crystal	case	method	remark	result
organosilicate glass (SiCOH) with one methyl group to each Si (modelled as Si22C22O33H66)	reaction Si-O + CH3OH → Si-OCH3 + H-O of one molecule with one Si-O bond, at one 1.63 Å bond picked as typical, with the attacked Si bonded to 3 O and 1 C, and the leaving O to 2 Si at an angle of 148° to the bond, at the transition state	r2SCAN+rVV10	the glass is a bond-switching model	Bader charge on Si at the site of attack 3.14 e; partial charge (Bader) on the leaving O -1.54 e; Bader charge of the oxygen from the molecule -1.33 e; partial charge (Bader) on the transferred H 0.65 e
amorphous Si4O5N2	reaction Si-N + HBr → Si-Br + H-N of one molecule with one Si-N bond, at one 1.75 Å bond picked for a low product, with the attacked Si bonded to 2 O and 2 N, and the leaving N to 3 Si at angles of 88° and 137° to the bond, with the molecule beside it, before it reacts	r2SCAN+rVV10	a learned potential made the glass	Bader charge on Si at the site of attack 3.18 e; partial charge (Bader) on the leaving N -2.32 e; Bader charge of the bromine from the molecule -0.23 e; partial charge (Bader) on the transferred H 0.21 e
borophosphosilicate glass (Si₂₈B₆P₄O₇₅, B:P:Si = 3:2:14)	reaction Si-O + HCl → Si-Cl + H-O of one molecule with one Si-O bond, bare site, one Si–O bond (1.62 Å, Si–O–Si angle 137°) chosen for a low-lying TS, with 4 O around the Si to be attacked and 2 Si around the leaving O	r2SCAN+rVV10	the glass is a bond-switching model	Bader charge on Si at the site of attack 3.27 e; partial charge (Bader) on the leaving O -1.63 e
densified amorphous SiO2	reaction Si-O + H2 → Si-H + H-O of one molecule with one Si-O bond, at one 1.65 Å bond picked for a low product, with the attacked Si bonded to 4 O, and the leaving O to 2 Si at an angle of 124° to the bond, in the product	r2SCAN+rVV10	the glass is a bond-switching model	Bader charge on Si at the site of attack 3.12 e; partial charge (Bader) on the leaving O -1.47 e; Bader charge of the molecule-derived attacking H -0.66 e; partial charge (Bader) on the transferred H 0.66 e
hydrogenated amorphous silicon carbide (SiC:H) with 42% H (modelled as Si40C44H60)	reaction Si-CH3 + HBr → Si-Br + CH4 of one molecule with one Si-CH3 bond, at one 1.86 Å bond picked as typical, with the attacked Si bonded to 4 C, and the leaving C to 3 H and 1 Si at angles of 107°, 113° and 114° to the bond, before the molecule comes	r2SCAN+rVV10	the glass is a bond-switching model	Bader charge on Si at the site of attack 2.75 e; partial charge (Bader) on the leaving C -0.76 e
fluorinated silicate glass (SiOF) containing 7 at.% F (Si₃₆F₈O₆₈ cell)	reaction Si-O + H2S → Si-SH + H-O of one molecule with one Si-O bond, product structure from scission of a representative 1.62 Å bond in a 142° Si–O–Si bridge, target Si originally bound to 4 O, departing O to 2 Si	r2SCAN+rVV10	the glass is a bond-switching model	Bader charge on Si at the site of attack 3.13 e; partial charge (Bader) on the leaving O -1.49 e; Bader charge of the sulfur from the molecule -0.66 e; partial charge (Bader) on the transferred H 0.65 e
organosilicate glass (SiCOH) with 25% of its bridges as Si-CH₂-Si (Si₃₂C₁₆O₄₈H₃₂ model)	reaction Si-O + CH3OH → Si-OCH3 + H-O of one molecule with one Si-O bond, TS, one typical site with d(Si–O) = 1.62 Å and ∠Si–O–Si = 133° before reaction, attacked Si bound to 3 O + 1 C, leaving O to 2 Si	r2SCAN+rVV10	the glass is a bond-switching model; the highest of 2 saddles	Bader charge on Si at the site of attack 3.14 e; partial charge (Bader) on the leaving O -1.52 e; Bader charge of the oxygen from the molecule -1.36 e; partial charge (Bader) on the transferred H 0.66 e
vitreous MgSiO₃	reaction Si-O + HBr → Si-Br + H-O of one molecule with one Si-O bond, at one 1.64 Å bond picked for a low transition state, with the attacked Si bonded to 4 O, and the leaving O to 2 Si and 1 Mg at angles of 124° and 130° to the bond, before the molecule comes	r2SCAN+rVV10	a learned potential made the glass	Bader charge on Si at the site of attack 3.24 e; partial charge (Bader) on the leaving O -1.66 e
amorphous Hf2Si2O5N2	reaction Si-N + HBr → Si-Br + H-N of one molecule with one Si-N bond, at one 1.72 Å bond picked as typical, with the attacked Si bonded to 2 O and 2 N, and the leaving N to 3 Si at angles of 109° and 128° to the bond, before the molecule comes	r2SCAN+rVV10	a learned potential made the glass	Bader charge on Si at the site of attack 3.15 e; partial charge (Bader) on the leaving N -2.31 e
porous organosilicate glass (SiCOH) with two methyl groups to three Si (modelled as Si27C18O45H54)	reaction Si-CH3 + HBr → Si-Br + CH4 of one molecule with one Si-CH3 bond, at one 1.84 Å bond picked as typical, with the attacked Si bonded to 3 O and 1 C, and the leaving C to 3 H and 1 Si at angles of 110°, 111° and 112° to the bond, before the molecule comes	r2SCAN+rVV10	the glass is a bond-switching model	Bader charge on Si at the site of attack 3.16 e; partial charge (Bader) on the leaving C -0.73 e